Computed values

| Compound | Symmetry | Method | Calculated band-gap energy (incl. SOC) [eV] |
|---|---|---|---|
| MgPd6Pt | P4/mmm, #123 | r²SCAN | 0.00 |
| FePd2Au | R3m | r²SCAN | 0.00 |